| Crystal | Symmetry | Case | Theory | Calculated band gap [eV] |
|---|---|---|---|---|
| tetragonal Ir5Rh3 | No. 123 | - | HISS | 0.00 |
| tetragonal GdSnN | No. 129 | at 2 gigapascals | r2SCAN meta-GGA | 0.00 |
| cubic ScPdZnSn | No. 216 | - | HSE12s+SOC | 0.00 |
| orthorhombic Cs2AuBi | No. 63 | - | r2SCAN meta-GGA | 1.16 |